At the r²SCAN level, tetragonal Al2 In1 Sb6 Sc3 [P4mm] shows a density of states within about 0.4 eV of the Fermi energy of 0.385 states/eV per atom.
At the LDA level, α-ThSi2-type LaSi2 [I41/amd] shows a density of states within about 0.4 eV of the Fermi energy of 0.478 states/eV per atom.
According to GFN1-xTB (tight binding), monoclinic C3 Ge1 Si4 [Pm] has a density of states within about 0.4 eV of the Fermi energy of 0.111 states/eV per atom and a ΔH_mix relative to SiGe (Ama2) and SiC (Ama2) of -162.4 meV per atom.
According to PBE+D3(BJ), a neutral S interstitial (S_i) in hexagonal Nb1 S1 Se1 [P-6m2] (36-atom supercell) has a density of states within about 0.4 eV of the Fermi energy of 0.529 states/eV per atom.
According to GGA-PBEsol, monoclinic Hf3 Si8 Ta1 Ti4 [Pm] has a density of states within about 0.4 eV of the Fermi energy of 0.393 states/eV per atom.
According to r²SCAN, Mo substituting for Ti (3-fold site) in Ti3AlC2 [P63/mmc] (16.7% Mo) (remark: doubtful: the average over energy may be far from the value at the Fermi level itself, and can even change the other way) has a density of states within about 0.4 eV of the Fermi energy of 0.311 states/eV per atom.
According to GGA-PBEsol, a P-on-C substitution (PC) in tetragonal hafnium monocarbide [I4/mmm] (biaxial ε∥ = +1% on (001), 12.5% P) has a density of states within about 0.4 eV of the Fermi energy of 0.168 states/eV per atom.
At the r²SCAN level, Ta substituting for Nb (site 5 of 8) in Nb2CN [Pm] (1 in 16) (remark: doubtful: the cells may differ in a second way, such as a distortion that only some of them made, so their differences needn't come from the stated change) shows a density of states within about 0.4 eV of the Fermi energy of 0.342 states/eV per atom.